Calculated properties

We ran r2SCAN+rVV10 on Pa₂SnS₆ (protactinium tin sulfide) (space group C2/c) and found that its occupation n_6d per Pa atom is 2.7, its occupation n_5f per Pa atom is 1.6, its VBM-referenced center of mass of the occupied Pa 5f partial DOS is -1.41 eV, its occupation n_5s per Sn atom is 1.9, its VBM-referenced center of mass of the occupied Sn 5s partial DOS is -4.84 eV and its occupation n_5p per Sn atom is 1.5.
We ran DFT-r2SCAN on Sr2AgAl3Ge4 (space group P-4m2) and found that its occupation n_4p per Ge atom is 3.3 and its mean energy of the filled germanium 4p states measured from the Fermi level is -3.22 eV.
We ran DFT-r2SCAN on ScPdPtSn (space group F-43m) and found that its occupation n_5s per Sn atom is 1.4, its mean energy of the filled tin 5s states measured from the Fermi level is -8.41 eV, its occupation n_5p per Sn atom is 3.0 and its mean energy of the filled tin 5p states measured from the Fermi level is -3.91 eV.
When BaHf₄Se₈ (barium hafnium selenide) (space group R3̄m) is calculated with r2SCAN+rVV10, the occupation n_5p per Ba atom is 6.0, the mean energy of the filled barium 5p states measured from the Fermi level is -14.41 eV, the occupation n_5d per Hf atom is 2.8, the occupation n_4p per Se atom is 4.6 and the mean energy of the filled selenium 4p states measured from the Fermi level is -4.00 eV.
When TlNiMo₂O₈ (thallium nickel molybdenum oxide) (space group P3̄m1) is calculated with r2SCAN+U, the occupation n_4d per Mo atom is 3.4, the VBM-referenced center of mass of the occupied Mo 4d partial DOS is -4.66 eV, the occupation n_2p per O atom is 4.8 and the VBM-referenced center of mass of the occupied O 2p partial DOS is -3.14 eV.
When FrKTe₅ (francium potassium telluride) (space group Cm) is calculated with r2SCAN+rVV10, the occupation n_3p per K atom is 6.0, the VBM-referenced center of mass of the occupied K 3p partial DOS is -14.61 eV, the occupation n_5s per Te atom is 1.9, the VBM-referenced center of mass of the occupied Te 5s partial DOS is -11.00 eV, the occupation n_5p per Te atom is 4.3 and the VBM-referenced center of mass of the occupied Te 5p partial DOS is -2.49 eV.
When SiAs (space group R3̄m) is calculated with r2SCAN+rVV10, the occupation n_3p per Si atom is 2.6, the occupation n_4s per As atom is 1.6, the VBM-referenced center of mass of the occupied As 4s partial DOS is -11.18 eV, the occupation n_4p per As atom is 3.5 and the VBM-referenced center of mass of the occupied As 4p partial DOS is -3.76 eV.
When Fe₅Al₃ intermetallic (space group Cmmm) is calculated with DFT-r2SCAN, the occupation n_3d per Fe atom is 6.8, the mean energy of the filled iron 3d states measured from the Fermi level is -2.69 eV, the occupation n_3p per Al atom is 2.6 and the mean energy of the filled aluminum 3p states measured from the Fermi level is -4.00 eV.
When K₂BeCl₄ (potassium beryllium chloride) (space group P2₁/m) is calculated with r2SCAN+rVV10, the occupation n_3p per K atom is 6.0, the VBM-referenced center of mass of the occupied K 3p partial DOS is -11.15 eV, the occupation n_3p per Cl atom is 5.6 and the VBM-referenced center of mass of the occupied Cl 3p partial DOS is -1.16 eV.
We ran DFT-r2SCAN on ZrTi₆Mo₂ intermetallic (space group P3̄m1) and found that its occupation n_4d per Zr atom is 3.3, its mean energy of the filled zirconium 4d states measured from the Fermi level is -1.34 eV, its occupation n_3d per Ti atom is 2.9, its mean energy of the filled titanium 3d states measured from the Fermi level is -1.20 eV, its occupation n_4d per Mo atom is 5.5 and its mean energy of the filled molybdenum 4d states measured from the Fermi level is -1.91 eV.
When low-temperature orthorhombic La₂CuO₄ is calculated with r2SCAN+U, the occupation n_5d per La atom is 1.2, the VBM-referenced center of mass of the occupied La 5d partial DOS is -2.82 eV, the occupation n_4f per La atom is 0.2, the VBM-referenced center of mass of the occupied La 4f partial DOS is -1.97 eV, the occupation n_3d per Cu atom is 9.2 and the VBM-referenced center of mass of the occupied Cu 3d partial DOS is -3.49 eV.
When UMoB₄ (uranium molybdenum boride) (space group Cmmm) is calculated with DFT-r2SCAN, the occupation n_2p per B atom is 2.3 and the mean energy of the filled boron 2p states measured from the Fermi level is -4.49 eV.